With HSE06 on r²SCAN geometries, we obtain for a Zn atom (bonded to 4 O; 2.78 Å from the defect) at interstitial H (charge -1; as a hydroxyl; nearest metals Ga at 2.5 Å, Zn at 2.6 Å, Ga at 2.7 Å, Zn at 2.8 Å and Ga at 3.0 Å) in amorphous oxide of Ga and Zn in the atomic ratio 5:1 (remark: such values missed their lab check; a learned potential made the glass; metals trap two of the electrons) a ⁶⁷Zn quadrupolar coupling constant C_Q of 44.9 MHz.
Calculations on gaseous Sb(NEtMe)2(OH)⁺ (doublet, cation of: bis(ethylmethylamido)(hydroxo)antimony) with ωB97X-D3(BJ) yield an E$_{ZPE}$ of 6.388 eV.
With HSE, we obtain for the scandium–nitrogen complex (Sc$_\text{Al}$–N$_\text{i}$) in w-AlN (charge +1, spin 1, about Cs symmetry, nucleus: N with 1 N at 1.26 Å, 1 Al at 1.83 Å and 1 Sc at 2.14 Å, part of the defect and with the most spin) a l = 1 component of the spin population in the atom's PAW sphere of 0.614 electrons.
Calculations on initially clean m-HfO$_2$($\bar{1}$11) after O → 2 Br exchange at 6.9 O sites per nm² (1.31 nm² surface cell) with r²SCAN+rVV10 (remark: a rebuilt layer, which a real surface needn't reach) yield an avg. Hf-O back bond length, modified surface, intact bonds, surface Hf with 2 added Br of 2.103 Å.
Calculations on an O vacancy near the interface of Hf0.5Zr0.5O2/SiO2 on Si(001) (2.7 Å into the amorphous Hf0.5Zr0.5O2 from interface 2, the first interface of SiO2 with Hf0.5Zr0.5O2, at a site bonded to 1 Hf + 2 Zr) with HSE (remark: one site in one model; a metastable level; this method missed its lab check) yield an ε(+1/0) − E$_{VBM}$, Si of 0.84 eV, a trap level depth E$_c$ − E$_t$ for the +1/0 transition, relative to E$_c$ of silicon of 0.29 eV, an E$_t$ − E$_v$ (+1/0), a-SiO$_2$ of 4.31 eV, a conduction band minimum of amorphous SiO$_2$ minus the (+1/0) charge transition level of 3.16 eV, an E$_t$ − E$_v$ (+1/0), a-Hf$_{0.5}$Zr$_{0.5}$O$_2$ of 3.98 eV and a conduction band minimum of amorphous Hf$_{0.5}$Zr$_{0.5}$O$_2$ minus the (+1/0) charge transition level of 1.32 eV.
With HSE, we obtain for the germanium–sodium complex (Ge$_\text{Si}$–Na$_\text{i}$) in low quartz (SiO$_2$) (charge 0, spin 1/2, about C1 symmetry, nucleus: Si with 4 O at 1.60 to 1.63 Å, 3.06 Å from the atom with the most spin) (remark: this charge is never the stable one; the isotropic part lacks core polarization) an eigenvalue of A(²⁹Si) closest to zero of 5.57 MHz, a ²⁹Si principal hyperfine coupling constant (intermediate in magnitude) of 7.36 MHz and a largest-magnitude principal component of A(²⁹Si) of 8.17 MHz.
Calculations on Al,Gd-codoped polar orthorhombic (Pca2_1) Hf$_{0.5}$Zr$_{0.5}$O$_2$ with Al on 3.12% and Gd on 3.12% of the cation sites and compensating vacancies on 1.56% of the O sites (unstressed, one Hf$_{15}$Zr$_{15}$AlGdO$_{63}$ SQS, uniform polarization inversion, SA-type oxygen displacement across the cation planes, Pbcm structure on the path) with GGA-PBEsol (remark: not checked against measurements) yield a polarisation switching barrier of 133.7 meV per formula unit, an energy of the switched state relative to the initial state, with the dopant sites unchanged of -0.2 meV per formula unit and a spontaneous polarization P$_s$ (half the switched charge along c) of 69.7 μC cm⁻².
With PBEsol ΔSCF on HSE06 geometries, we obtain for an N atom (bonded to 1 Si at 1.78 Å and 3 Ga at 2.00 to 2.01 Å; bonded to the added Si; 1.5 Å into the GaN from the interface at the Ga face (0001) of GaN) at a Ga dangling bond (backed by three N) with Si in place of the Ga (charge +1; spin moment 1 μB; 1.0 Å into the GaN from the interface at the Ga face (0001) of GaN) in a stack of Al$_2$SiO$_5$-covered GaN(0001) (remark: atoms' shifts narrowly missed their lab check; one small model of the interface; the mean of any spin-split line) a N 1s XPS peak shift towards higher binding energy from the mean peak position inside defect-free GaN of 0.89 eV.
With rev-vdW-DF2, we obtain for substitutional Nb at a lattice site 0.7 Å below the stepped Ir(211) surface (remark: this method missed its lab check on pure metals) an E$_f$(Nb_Ir) with respect to solid Nb and Ir of -2.05 eV and an E$_{segr}$ from a like site at 4.6 Å depth to this site (negative if exothermic) of -0.20 eV.
With HSE06 at r²SCAN's lattice, we obtain for the silicon–hydrogen complex (Si$_\text{Ga}$–H$_\text{i}$) in zincblende GaP [#216] (charge 0, C3v symmetry, local vibrational mode: the 3rd highest of 4, 2-fold degenerate) a harmonic wavenumber for a supercell of 64 lattice sites with single-k-point sampling of 484 cm-1.
Calculations on the aqueous Si-N bond scission in Si(SiH$_3$)$_3$-NHSiH$_3$, a silicon-rich nitride cluster, by the HF$_2$⁻ anion (microsolvated by 3 extra waters, 1 mol/L etchant, associative route) with r²SCAN-D4/SMD//B3LYP-D4 (remark: this method missed its lab check) yield a ΔG$_{RC}$ relative to isolated reactants (T = 25 °C) of 24.5 kJ mol⁻¹, a ΔG at 25 °C from the separated reactants to the first transition state (Si–F bond formation with hydrogen transfer) of 45.8 kJ mol⁻¹, a Gibbs energy of the addition intermediate at 25 °C measured from the isolated reactants of 8.4 kJ mol⁻¹ and a product-complex free energy at 25 °C, referenced to the free reactants of -9.8 kJ mol⁻¹.
Calculations on a suspended (111)-oriented film, 2.97 nm in thickness, of Os1 Si1 [#221] (35 atomic layers, Si-terminated on both sides, T = 300 K, transport along [1$\bar{2}$1]) with r²SCAN (remark: not checked against measurements) yield a ballistic conductance per unit width for a Fermi level shift of -0.2 eV of 14.0 G₀/nm, a ballistic conductance per unit width for a Fermi level shift of -0.1 eV of 13.5 G₀/nm, a ballistic conductance per unit width for a Fermi level shift of +0.1 eV of 14.9 G₀/nm and a ballistic conductance per unit width for a Fermi level shift of +0.2 eV of 13.3 G₀/nm.
With HSE06 + one-dimensional multiphonon theory, we obtain for Fe on Ga's site next to a vacancy of Ga in wurtzite GaN [P63mc] (net spin 5 μB at charge -1 and 6 μB at charge -2) (remark: may be a broken-symmetry spin state; the spin is unsure; from an extrapolated curve; other routes probably dominate; such values missed their lab check badly, and real capture can be far faster) a direct NMP hole capture cross section, 300 K, charge state -2 of 7.9e-21 cm², a direct NMP hole capture cross section, 150 K, charge state -2 of 3.7e-21 cm², a direct NMP hole capture cross section, 450 K, charge state -2 of 3.4e-20 cm², a direct multiphonon hole capture coefficient at 300 K for the defect in charge state -2 of 7.9e-14 cm³/s and an E$_a$ of the hole-capture cross-section σ$_p$(T) around 300 K (initial charge state q = -2) of 0.07 eV.
With PBEsol ΔSCF on r²SCAN+rVV10 geometries, we obtain for a surface Ru atom (bonded to O and 9 Ru, and to Cl of the adsorbate; 1.1 Å below the adsorbate-free surface's top heavy atom; one of 2 alike) beside intact adsorbed WCl5 on Ru(0001)-p(2×2)-O (θ = 1/4, hcp sites) (surface concentration Γ = 0.99 nm⁻²) (remark: its lab check passed, but had no case like this) a Ru 3d5/2 BE (vs. E$_F$, one-point calibration to experiment) of 280.12 eV and a Ru 3d5/2 binding energy shift relative to the substrate peak of 0.13 eV.
Calculations on an O atom (bonded to 4 Zn; to 3 Zn without the defect; 3.15 Å from the defect) at an O vacancy holding one H (charge +1; as H on metal; the missing O was bonded to 2 Ga and 1 Zn; nearest metals Ga at 2.1 Å, Zn at 2.3 Å, Ga at 2.4 Å, Ga at 3.0 Å and Zn at 3.2 Å) in amorphous oxide of Ga and Zn in the atomic ratio 1:2 with LAK on r²SCAN geometries (remark: such values missed their lab check; a learned potential made the glass; includes a lasting rearrangement of the glass) yield a ¹⁷O quadrupolar coupling constant C_Q of 1.58 MHz.
Calculations on an O atom (neighbours Ga at 1.84 Å (which has 4 O), Ga at 1.97 Å (5 O), Zn at 2.03 Å (5 O), In at 2.64 Å (5 O); 2.25 Å from the defect) at an O vacancy (charge +2; the missing O was bonded to 1 In and 2 Ga; nearest metals Ga at 2.0 Å, In at 2.6 Å, Zn at 2.8 Å, Ga at 2.8 Å and Ga at 3.2 Å) in amorphous InGaZnO$_4$ with a low mass density of 5.24 g cm⁻³ with LAK ΔSCF on r²SCAN geometries (remark: not checked against measurements; a learned potential made the glass; includes a lasting rearrangement of the glass; without the cell's charged background, about 0.2 eV higher per unit of positive charge) yield an O 1s binding energy relative to the average for oxygen in the defect-free film of -0.14 eV.
Calculations on an O atom (bonded to 2 In and 1 Ga; 3.76 Å from the defect) at an O vacancy (charge 0; the missing O was bonded to 2 In and 2 Ga; nearest metals Ga at 1.5 Å, In at 1.8 Å, In at 2.2 Å, Ga at 2.5 Å and Ga at 3.7 Å) in amorphous oxide of In and Ga in the atomic ratio 1:2 with r²SCAN (remark: not checked against measurements; a learned potential made the glass; with the core hole its sign may differ) yield an initial-state oxygen 1s core-electron binding energy minus its mean value in the film without defects of -0.41 eV and an initial-state contribution to the O 1s binding energy shift, referenced to the same atom with no defect present of -0.09 eV.
With r²SCAN, we obtain for silver diffusion along the Σ11 (113)[1$\bar{1}$0] symmetric tilt grain boundary in face-centered cubic rhodium (remark: this method missed its lab check) a migration energy of the substitutional silver–rhodium vacancy complex along [1$\bar{1}$0] of 1.28 eV and a migration energy of the substitutional silver–rhodium vacancy complex along [33$\bar{2}$] of 2.06 eV.
With HSE, we obtain for a mercury substitutional (Hg$_\text{Ge}$) in diamond-cubic Ge [#227] (at the measured lattice, charge 0, spin 1, about C3v symmetry, nucleus: Hg with 4 Ge at 2.50 to 2.57 Å, part of the defect and with the most spin) (remark: the ground state is unsure; probably depends on the cell's size; sensitive to the k-mesh) a ∫(ρ↑ − ρ↓) dV over the atom's Voronoi cell of 0.196 electrons, a spin-up minus spin-down s occupation in the atom's PAW sphere of -0.007 electrons, a l = 1 component of the spin population in the atom's PAW sphere of 0.105 electrons and a d-orbital spin population in the atom's PAW sphere of 0.026 electrons.
Calculations on the reaction N-SiI3* + NH3 → N-SiI2(NH2)* + HI (co-reactant's ligand exchange; following N-H* + SiI4 → N-SiI3* + HI; the grafted Si is bonded to one NH of the surface) on β-Si$_3$N$_4$(0001) functionalized with 6.0 NH$_2$ and 6.0 NH per square nanometer (1.50 nm² supercell) with HSE06-D3(BJ)//r²SCAN+rVV10 with a ωB97M-V cluster correction (remark: r2SCAN+rVV10 missed its lab check on barriers) yield a forward barrier from the adsorbed state of 0.56 eV, an E$_{TS}$ relative to the separated reactants of 0.15 eV, a reverse activation energy from an intermediate of 0.87 eV and an overall activation energy (maximum energy increase from any state to any later state, including desorption) of 0.88 eV.
With r²SCAN ΔSCF on r²SCAN+rVV10 geometries, we obtain for a surface Cu atom (bonded to 8 Cu, and to O of the adsorbate; 0.1 Å above the adsorbate-free surface's top heavy atom; one of 4 alike) beside adsorbed atomic O on pristine Cu(100) (surface concentration Γ = 0.99 nm⁻²) a Cu 2p3/2 BE (vs. E$_F$, one-point calibration to experiment) of 932.32 eV, a Cu 2p3/2 binding energy shift relative to the substrate peak of -0.48 eV, a ΔBE_initial(Cu 2p3/2) vs. substrate peak of -0.53 eV and a final-state relaxation term in BE(Cu 2p3/2) − BE(substrate Cu 2p3/2) of 0.05 eV.
Calculations on the elementary step *SiH$_2$I$_2$ → *SiHI$_2$ + *H on Si-terminated C54-TiSi$_2$(111) in the presence of 4.4 preadsorbed CH$_3$CH(CH$_3$)O per nm² (surface cell area 1.36 nm²) with r²SCAN+rVV10//rev-vdW-DF2 (remark: the same calculation in rev-vdW-DF2 missed its lab check on clean surfaces' barriers; the surface itself rearranges; the layer rearranges into a higher form than its reference, and a lower one may exist; the layer has a lower arrangement that the search missed; counts from the reactant's rearranged layer; the top may be too high, as its layer is in a higher form than the reactant's; the search may have missed a lower arrangement of the layer) yield a reverse E$_a$ relative to isolated adsorbed products of 1.71 eV.
Calculations on an ordered monolayer of the alcohol C18H38O (R-OH → RO* + H*, R = octadecyl, H* on a surface anion) on clean monoclinic ZrO$_2$(001) (surface density 3.73 molecules per nm², 1 in each cell) with BEEF-vdW on rev-vdW-DF2 geometries (remark: this kind of calculation missed its lab check; such changes were mostly too negative; the surface may rebuild to a lower form) yield a work function shift relative to the uncoated surface, from the vacuum potential step in the absence of band bending of -1.27 eV.
Calculations on the gas-phase dissociative electron attachment e⁻ + P(OH)(OiPr)2 → P(OiPr)2⁻ + OH with r²SCAN-D4//ωB97X-D3(BJ) (remark: not checked against measurements) yield a thermodynamic threshold energy at 0 K of 3.77 eV.
Calculations on the reaction Zr-O + H2 → Zr-H + H-O of one molecule with one Zr-O bond in vitreous Zr$_2$Al$_2$O$_7$ (at one 2 Å bond picked for a low product, with the attacked Zr bonded to 6 O, and the leaving O to 3 Zr at angles of 103° and 126° to the bond, with the molecule beside it, before it reacts) with r²SCAN+rVV10 (remark: a learned potential made the glass; other bonds change too) yield a net atomic charge on the attacked Zr (Bader) of 2.61 e, a partial charge (Bader) on the leaving O of -1.30 e, a net Bader charge on the reacting molecule's attacking H of -0.02 e and a net Bader charge on the transferring H of 0.00 e.
With one-shot HSE06 on r²SCAN+rVV10 orbitals and geometries, we obtain for a free-standing (100) film of 6 cation layers cut from β (C2/m) Ga2O3 (indexed on a 12.2 × 3.0 × 5.8 Å cell, 2×1 cell, bare, doped with 1 Mg for Ga and 1 interstitial H per 35 Å² cell, dopants in the outermost cation layer) (remark: the same calculation in r2SCAN+rVV10 missed its lab check) a segregation energy relative to the film centre, negative if favourable of -0.463 eV per Mg.
Calculations on the magnesium–silicon complex (Mg$_\text{Al}$–Si$_\text{Al}$) in alpha-Al$_2$O$_3$ [#167] (charge -1, spin 1/2, about C1 symmetry, nucleus: Si with 3 O at 1.69 to 1.74 Å, part of the defect and with the most spin) with HSE (remark: this charge is never the stable one; the isotropic part lacks core polarization) yield an isotropic HFCC of ²⁹Si of -2494 MHz and a silicon-29 dipolar hyperfine coupling constant (A∥ − A$_{iso}$)/2 of -48.4 MHz.
Calculations on vanadium at the boron position in B1 N1 [#216] (spin state with total moment 1 μB for defect charge +1 and 2 μB for defect charge 0) with DD-r²SCAN (remark: such barriers missed their lab check, and real ones can be far lower) yield a classical h⁺ capture barrier (CCD curve crossing, q$_{initial}$ = 0) of 1.40 eV and a Marcus hole-capture barrier, q = 0 of 1.14 eV.
With r²SCAN-D4//ωB97X-D3(BJ), we obtain for the gas-phase dissociative ionization e⁻ + CoCp(C2Me2) → Co(C2Me2) + Cp⁺ + 2 e⁻ (C2Me2: 2-butyne) (remark: not checked against measurements; a ground state's spin is unsure) a thermodynamic threshold energy at 0 K of 12.33 eV.
Calculations on Si–O scission by 2 HF(aq) in the Si(OSiH$_3$)$_2$(OH)-OH cluster representing SiO$_2$ (reactants plus 3 explicit H2O, preformed etchant complex conc. 1 M, associative mechanism) with r²SCAN-D4/SMD//B3LYP-D4 (remark: this method missed its lab check; in ωB97M-V/SMD it lies below a neighboring minimum, so is no barrier from that side) yield a G(TS2) − G(separated reactants) for H transfer at 25 °C of 39.1 kJ mol⁻¹.
Calculations on the reaction Mo(cyclo[CCHCHCHCHCH])(C6H6)* → Mo(C6H6)* + cyclo[CCHCHCHCHCH]* on Mo/Si-terminated tetragonal MoSi2(110) with r²SCAN+rVV10//rev-vdW-DF2 (remark: the same calculation in rev-vdW-DF2 missed its lab check) yield an activation barrier relative to the adsorbed reactant of 0.81 eV.
With binary-encounter-Bethe (BEB) theory on G0W0 levels//ωB97X-D3(BJ), we obtain for gaseous WH2Cl3 (name: trichlorodihydridotungsten) (remark: not checked against measurements; a structure keeps a stray imaginary mode) a total ionization cross section at an incident electron energy of 70 eV of 16.3 Å², a total ionization cross section at an incident electron energy of 100 eV of 15.6 Å², a total ionization cross section at an incident electron energy of 200 eV of 12.0 Å², a total ionization cross section at an incident electron energy of 500 eV of 6.90 Å² and a total ionization cross section at an incident electron energy of 1000 eV of 4.14 Å².